DFT results

crystal & system & functional & remark & energy offset of the reversed-polarization state from the starting state, without dopant migration [meV per formula unit] & spontaneous polarisation along c, taken as half the switched charge [μC cm⁻²] & spontaneous polarization in the film thickness direction [μC cm⁻²] \\
\hline
polar orthorhombic (Pca21) HfO$_{2}$ with Al on 12.5% of the cation sites and compensating vacancies on 3.12% of the O sites & uniform switching through the tetragonal structure, (111) film, ε$_{biax}$ = -2%, one quasirandom Hf$_{28}$Al$_{4}$O$_{62}$ cell & r²SCAN+rVV10 & not checked against measurements; a more distorted form of the stress-free polar phase is lower; the tetragonal structure is distorted & -5.8 & 41.5 & 24.8 \\